First-principles data

| compound | space group | system | theory | result |
|---|---|---|---|---|
| As1 Bi1 Cd5 P2 Zn1 | Amm2, orthorhombic | - | PBEsol | density 6.566 g/cm³; mean distance to the nearest neighbour 2.523 Å; lattice constant a 6.751 Å; lattice constant b 8.607 Å; lattice constant c 8.473 Å; mean distance from As to its 6 nearest neighbours 2.767 Å |
| Cu1 O3 Sr2 (100) surface | Immm, orthorhombic | 5.3 Å thick | PBEsol | density of states within about 0.2 eV of the Fermi level 0.287 states/eV per atom |
| C1 O2 | - | (0001) thin film, thickness ≈ 8 Å, S substituted for the outermost O | PBE+D3(BJ) | electron affinity 3.27 eV |
| I2 La1 O2 Y1 | Imma, orthorhombic | - | LDA | bulk modulus 36 GPa |